Simulation summary

CsCaP (P4/nmm) / optB88-vdW / bulk modulus: 26 GPa
YHf2N3 (I4/mmm) / rev-vdW-DF2 / density of states within about 0.2 eV of the Fermi level: 0.241 states/eV per atom
KBaTa2O6 (Fm-3m, #225) / GAM / calculated band gap: 0.0 eV
BaMgF4 (Cmcm) / r2SCAN+D3(BJ) / mean electronic relative permittivity: 2.260 / long-wavelength refractive index (mean over directions): 1.503 [experiment: BaMgF4 (Cmc21): refractive index 1.4678 (at 532 nm, along c)]
VPbO2 (R-3m), +1% uniaxial strain along [11-20] / DFT-r2SCAN (remark: doubtful: the cells may be in different spin or electronic states, so their differences needn't come from the stated change) / lowest optical phonon at the zone centre (negative if imaginary): 34.22 cm⁻¹
ordered Cs0.5Rb0.5NaSe (P4mm, #99) / DFT (LDA) / bulk modulus: 26 GPa
CaPtO3 (Cmcm) / DFT-PBEsol / energy of formation: -1.7 eV per atom
Ba3Sr3As2PBr3 (Cm), +3.6% biaxial strain in the (010) plane, other dimensions held / DFT-r2SCAN (remark: without LO-TO splitting) / top optical phonon: 208 cm⁻¹
Sr2Fe2OS2H2 (I4/mmm, #139) / DFT-r2SCAN / lowest optical phonon at the zone centre (negative if imaginary): 67.11 cm⁻¹
ordered VI0.75Br1.25 (Cm, #8) / r2SCAN+D3(BJ) (remark: not the ground state) / volume: 28 Å³ per atom
Ba3Au2Zn2As4 (P-3m1, #164) / DFT-HSE06 / lowest optical phonon at the zone centre (negative if imaginary): 35.11 cm⁻¹
Ba4TeO3 (Pm-3m) / PET-OMAD-S (machine-learned potential) (remark: doubtful: the cell and its end members may not have kept one structure) / energy of mixing from BaO and BaTe in the Fm-3m structure: 516.5 meV/atom
Mn3FeRh2 (P4/mmm) / DFT-PBEsol / elastic constant C13: 175.1 GPa / elastic constant C33: 301.4 GPa / elastic constant C44: 143.9 GPa / largest spin moment on one atom: 3.349 μB / Poisson's ratio (Hill average): 0.293 / longitudinal speed of sound in a polycrystal: 6.093 km/s
Be2PN3 (Cmc2_1, #36), pressure: 5 GPa / DFT-r2SCAN / volume: 8 Å³ per atom
nickel monoxide (R-3m, #166), -1.5% [11-20] uniaxial strain / DFT-HSE06 / net moment: 0.0 μB per atom
TlLiCa3O4 (Cm, #8) / MACE-MPA-0 (machine-learned potential) / volume: 17 Å³ per atom
CuAgZnGeS4 (I-4, #82), +3.38% shear, axes [110] and [001] / DFT-r2SCAN / energy relative to the unstrained cell: 2.587 meV/atom / shear stress: 1.230 GPa
Ba2SrCaSe4 (Cmmm) / DFT-PBEsol / bulk modulus: 44 GPa
ordered Mg0.5Zn0.5Se (R3m, #160), -3% (0001) biaxial strain / DFT-PBEsol / lowest optical phonon at the zone centre (negative if imaginary): 47.31 cm⁻¹ / mean lattice thermal conductivity at 300 K: 11.49 W/(m K) / lattice thermal conductivity across the c axis at 300 K: 11.77 W/(m K) / lattice thermal conductivity along the c axis at 300 K: 10.93 W/(m K) / mean lattice thermal conductivity at 300 K with a single isotope of each element: 12.02 W/(m K)
ordered Ba0.75Ca0.25Se (P4/mmm, #123) / DFT (LDA) / calculated band gap: 1.6 eV
BeZnSe2 (R-3m, #166) / DFT-HSE06 (remark: doubtful) / calculated smallest direct gap: 0.594 eV
YGaCO (R-3m, #166) / SOGGA / mean electron mass: 0.52 electron masses
Te2Se (P6_3mc, #186), +3% [1-100] uniaxial strain / r2SCAN+D3(BJ) / lowest optical phonon at the zone centre (negative if imaginary): 19.74 cm⁻¹
Hf2Ti2O (P-3m1, #164) / HISS / density of states within about 0.2 eV of the Fermi level: 0.541 states/eV per atom